Simulation summary

Formula	Symmetry	Functional	Average volume per atom [A^3/atom]
monoclinic B7N2P2As3	Cm, no. 8	HSE	10.6
tetragonal V5W2	I4/mmm, no. 139	GGA-PBEsol	13.8